| Compound | Symmetry | System | Functional | Remark | Result |
|---|---|---|---|---|---|
| Ga3Mn | Fmmm | - | BLYP | - | magnetic moment 0.7 μB per atom |
| GaZn3Ca2Ge4 | C222 | substitutional silicon impurity at the germanium site (Si_Ge) (site 1 of 3), on 1 of 12 sublattice sites | PBEsol | - | near-Fermi-level density of states (DOS, window half-width ≈ 0.4 eV) 0.238 states/eV per atom |
| ordered MoS1.25Se0.5Te0.25 | - | neutral selenium-site vacancy (V_Se) (site 2 of 2) in a sheet, supercell size: 36 atoms | r2SCAN+rVV10 | doubtful | electron affinity χ 4.4 eV |
| La6As3TeSe2 | P-1 | - | PBEsol | - | near-Fermi-level density of states (DOS, window half-width ≈ 0.4 eV) 0.413 states/eV per atom |
| Ba2ZnAl | R3m | - | PET-MAD-S 1.6 (machine-learned potential) | - | bulk elastic modulus 10 GPa |
| RhLa3Se2 | I4/mmm | - | PBEsol | - | ΔH_f -1.5 eV/atom |
| WTaN2 | P3m1 | substitutional selenium impurity at the nitrogen site (Se_N) (next to 4 W), with 25% selenium | AM05 | - | near-Fermi-level density of states (DOS, window half-width ≈ 0.4 eV) 0.444 states/eV per atom |
| Cu3SbSe4 | P-43m | - | r2SCAN+SOC | - | near-Fermi-level density of states (DOS, window half-width ≈ 0.4 eV) 0.397 states/eV per atom |
| Sr2SeBr2 | R-3m | - | vdW-DF-C09 | - | frequency of the lowest Γ-point optical mode (negative values denote imaginary frequencies) 59.00 cm^-1 |
| ordered In0.5Ga0.5N | Pc | neutral gallium-site vacancy (V_Ga) (site 1 of 2), 32-atom supercell, referenced to the pure elements | PET-OMat-S+D3(BJ) (machine-learned potential) | - | formation enthalpy 7.4 eV |
| ZnSnSSe | P3m1 | two-dimensional crystal, 3-layer-thick film | HISS | - | calculated bandgap 1.4 eV |
| Gd7RuI12 | R-3 | La substituting for Gd (6-fold site), 1 in 14 | PBEsol | - | calculated energy gap between occupied and unoccupied states 0.000 eV |